## electron-attachment-induced cleavage of vapor-phase FSO3H into neutral SO2(OH) and the atomic fluorine anion, parent molecule: fluorosulfonic acid
CCSD(T)//ωB97X-D3(BJ) results
remark: not checked against measurements
reaction threshold energy from thermochemistry at 0 K: 1.23 eV

## the gas-phase dissociative electron attachment e⁻ + NiOCl → NiCl⁻ + O
CCSD(T)//ωB97X-D3(BJ) results
remark: not checked against measurements; some of this molecule's thresholds have a large triples correction; a ground state's spin is unsure
reaction threshold energy from thermochemistry at 0 K: 2.43 eV

## the gas-phase dissociative ionization e⁻ + tBuCHO → (CH3)2CCHO + CH3⁺ + 2 e⁻, parent molecule: 2,2-dimethylpropanal
ωB97M-V//ωB97X-D3(BJ) results
reaction threshold energy from thermochemistry at 0 K: 12.87 eV

## gas-phase dissociative ionization e⁻ + AuMe(C2H4) → AuMe⁺ + C2H4 + 2 e⁻
r2SCAN-D4//ωB97X-D3(BJ) results
remark: not checked against measurements
reaction threshold energy from thermochemistry at 0 K: 10.77 eV

## the gas-phase dissociative electron attachment e⁻ + CoBr → Co + Br⁻
B2GP-PLYP-D3(BJ)//ωB97X-D3(BJ) results
remark: not checked against measurements; the double hybrid and the other functionals disagree; spin-contaminated; an electronic state is unsure
reaction threshold energy from thermochemistry at 0 K: -0.56 eV

## the gas-phase dissociative electron attachment e⁻ + Nb(NMe2) → Nb⁻ + NMe2
B2GP-PLYP-D3(BJ)//ωB97X-D3(BJ) results
remark: not checked against measurements; an atom's spin-orbit lowering may be too small
reaction threshold energy from thermochemistry at 0 K: 2.90 eV

## GeH2Cl⁻ formation by electron attachment to gas-phase GeH2FCl with loss of a neutral fluorine atom
CCSD(T)//ωB97X-D3(BJ) results
remark: not checked against measurements
reaction threshold energy from thermochemistry at 0 K: 3.13 eV

## ionizing electron–CH3CHF2 collision producing CHF2 + CH3⁺ + 2e in the gas phase, parent molecule: 1,1-difluoroethane
r2SCAN-D4//ωB97X-D3(BJ) results
reaction threshold energy from thermochemistry at 0 K: 13.91 eV

## gas-phase ion-pair dissociation e⁻ + AsOF3 → AsOF2⁺ + F⁻ + e⁻
r2SCAN-D4//ωB97X-D3(BJ) results
remark: not checked against measurements
reaction threshold energy from thermochemistry at 0 K: 11.95 eV

## gas-phase dissociative ionization e⁻ + MoCl3(NMe2) → MoCl2(NMe2)⁺ + Cl + 2 e⁻
r2SCAN-D4//ωB97X-D3(BJ) results
remark: not checked against measurements
reaction threshold energy from thermochemistry at 0 K: 11.07 eV

## gas-phase dissociative electron attachment e⁻ + iPrNH2 → (CH3)2CNH2⁻ + H, parent molecule: isopropylamine
PBE0-D3(BJ)//ωB97X-D3(BJ) results
remark: not checked against measurements
reaction threshold energy from thermochemistry at 0 K: 4.03 eV

## gas-phase electron-impact dissociative ionization AlCl2(SH) + e⁻ → Cl⁺ + AlCl(SH) + 2e⁻
B2GP-PLYP-D3(BJ)//ωB97X-D3(BJ) results
remark: not checked against measurements
reaction threshold energy from thermochemistry at 0 K: 17.79 eV

## gas-phase dissociative electron attachment e⁻ + WPhCl5 → WCl5⁻ + Ph
r2SCAN-D4//ωB97X-D3(BJ) results
remark: not checked against measurements
reaction threshold energy from thermochemistry at 0 K: -1.60 eV

## gas-phase electron-impact dissociative ionization SiH2(OH2) + e⁻ → H⁺ + SiH(OH2) + 2e⁻
r2SCAN-D4//ωB97X-D3(BJ) results
remark: not checked against measurements
reaction threshold energy from thermochemistry at 0 K: 16.75 eV

## the gas-phase dissociative electron attachment e⁻ + AlI2 → AlI⁻ + I
CCSD(T)//ωB97X-D3(BJ) results
remark: not checked against measurements
reaction threshold energy from thermochemistry at 0 K: 1.10 eV

## gas-phase ion-pair dissociation e⁻ + TiI2 → TiI⁺ + I⁻ + e⁻
CCSD(T)//ωB97X-D3(BJ) results
remark: not checked against measurements
reaction threshold energy from thermochemistry at 0 K: 7.52 eV